Computed values

Cu(dmap)2 adsorbed on Al-terminated θ-CuAl2(001) precovered with 5.5 CH3 per nm², 1.83 nm² cell, dmap: 1-dimethylamino-2-propoxide; rev-vdW-DF2 (remark: the surface itself rearranges; the layer rearranges into a higher form than its reference, and a lower one may exist); internal Cu-N bond length of the adsorbate 2.06 Å